Calculated properties

Within PET-OMat-S (machine-learned potential), Cs substituting for Rb in RbKPtTe2 (Imm2) (1 in 8) is found to have a substitution energy of 0.00 eV. IrCo6Pt intermetallic (No. 187) was studied in DFT (r2SCAN), where its lattice parameter a equals 5.168 Å and its cell parameter along the c axis equals 4.108 Å. The (100) surface of YAgSi (Pnma) (14.1 Å film) was studied in WC, where its work function φ equals 2.33 eV. Within r²SCAN+rVV10, a neutral F vacancy (5-fold site) in francium thallium fluoride (Fr4TlF5) (No. 79) (40-atom cell) is found to have a calculated widest band gap in the vicinity of the Fermi level of 3.096 eV and a calculated energy separation between the highest filled and lowest empty states of 1.129 eV. The (100) surface of La4CoBi2 (I4/mmm) (12.4 Å film) was studied in DFT-PBEsol, where its surface energy σ equals 0.77 J/m². A Pb substitutional on Ge in titanium germanide (Ti5Ge3) (No. 193) (1 in 12) was studied in DFT (r2SCAN), where its lattice parameter a equals 7.594 Å, its cell parameter along the c axis equals 5.232 Å, its average distance from the dopant site to its 11 nearest neighbors equals 2.861 Å and its change in average atomic volume equals 2.057 %. Within DFT (r2SCAN), the (10-10) facet of MgS (magnesium sulphide) (No. 186) (10.4 Å film) is found to have an IP of 4.46 eV. Within DFT (r2SCAN), Sr2Au2Ge3 (P21/m) is found to have an electronic density of states near the Fermi level (within about 0.4 eV) of 0.310 states/eV per atom. The (110) facet of Y4ScCu5 intermetallic (No. 123) (9.6 Å film) was studied in DFT (r2SCAN), where its work function φ equals 3.27 eV. Within DFT (r2SCAN), neutral O at an interstitial site in PtBi2 (platinum dibismuthide) (No. 164) (27-atom cell, Bi-rich) (remark: doubtful) is found to have a formation energy of -0.64 eV. TiHf3S2Se6 (No. 12) was studied in DFT (r2SCAN) (remark: doubtful: it includes the strain energy of another functional's geometry), where its formation energy equals -1.55 eV atom⁻¹. AlGaAsSb(100) (No. 25) (10.5 Å film) was studied in DFT (LDA), where its calculated minimum direct energy gap equals 0.675 eV. niobium tungsten boride (NbWB) (No. 63) was studied in DFT (r2SCAN), where its mean atomic volume equals 12.9 Å³/atom. A neutral Co vacancy in CoCuAl3 intermetallic (No. 160) (35-atom cell, from the pure elements) was studied in DFT-PBEsol, where its formation energy equals 0.86 eV. Within hybrid DFT (HSE06), Zn substituting for In in Sc3In2Al2N7 (R-3m) (16.7% Zn) is found to have a calculated widest band gap in the vicinity of the Fermi level of 1.426 eV and a calculated energy separation between the highest filled and lowest empty states of 0.000 eV. potassium cadmium zinc arsenide (KCd2Zn2As3) (No. 166) was studied in hybrid DFT (HSE06), where its calculated energy band gap equals 0.51 eV.